WSeTe (space group No. 186) by rev-vdW-DF2 -> formation energy -0.28 eV/atom
InGa$_2$SbN$_4$ (space group No. 111) by SevenNet-l3i5 (machine-learned potential) -> bulk modulus 145 GPa
Li$_3$Au$_5$ (space group No. 156) by DFT (PBE) (remark: doubtful) -> volume 17.1 Å³/atom
RuCoAl$_2$ (space group No. 123), P4/mmm configuration, 67% heteroatomic pairs by DFT (PBE) (remark: doubtful: it includes the strain energy of another functional's geometry) -> energy relative to the P4/mmm order with 33% unlike pairs -11.47 meV/atom
Ge$_5$Si$_3$ (space group No. 160), +2.25% uniaxial deformation along [0001] by GFN1-xTB (tight binding) -> calculated band gap 0.21 eV
In$_3$Ga$_2$P$_3$As$_2$ (space group No. 160), at 2 gigapascals by B3LYP -> calculated smallest direct gap 1.250 eV
Si$_2$CGe (space group No. 156), +2.25% uniaxial deformation along [1$\bar{1}$00] by DFT (PBEsol) -> lattice constant a 3.431 Å, lattice constant c 17.93 Å, density 3.890 g/cm³, mean distance to the nearest neighbour 2.051 Å, shortest distance from Si to its first shell of neighbours 1.892 Å, longest distance from Si to its first shell of neighbours 2.344 Å
AuAg$_3$ (space group No. 59), ε = +2.4% along [010], all other strain components zero by PET-OMat-S (machine-learned potential) -> energy relative to the unstrained cell 4.284 meV/atom, uniaxial stress, positive in tension 3.081 GPa
FePtNi$_6$ (space group No. 25) by PET-OMat-S (machine-learned potential) -> shear modulus (Hill average) 75.94 GPa, Young's modulus (Hill average) 201.0 GPa
InGaO$_3$ (space group No. 155) by r2SCAN+D4 -> calculated band gap 2.07 eV [experiment: InGaO3 (β-Ga2O3 type, C2/m): band gap = 3.3 eV (approximate)]
GeSe (germanium selenide), two-dimensional crystal, uniaxially strained in-plane by -2%, normal to a shortest lattice vector by DFT (PBEsol) -> lattice constant a 3.974 Å, lattice constant b 3.970 Å, mean distance to the nearest neighbour 2.504 Å, height between the outermost atoms 2.670 Å, shortest distance from Se to its first shell of neighbours 2.504 Å, longest distance from Se to its first shell of neighbours 2.689 Å
Sn$_3$SiSe$_8$ (space group No. 164), (0001) plane strained biaxially by -1.5% by PBE+D3(BJ) -> volume 23.9 Å³/atom
TiMoAlC (space group No. 164), at 6 gigapascals by DFT (PBEsol) (remark: without LO-TO splitting) -> highest zone-center phonon 688 cm-1
CuPt-ordered In$_2$PAs, -1% uniaxial deformation along [0001] by PBE0 -> calculated smallest direct gap 1.262 eV
AsFeO$_2$S (space group No. 25) by rev-vdW-DF2 -> density of states within about 0.2 eV of the Fermi level 0.408 states/eV per atom, spin polarisation near the Fermi level 28.83 %, largest spin moment on one atom 2.197 μB
YScAl2O6 (space group P21/c), at 2.5 GPa by DFT (PBEsol) -> hole mass (harmonic mean over directions) 1.142 m_e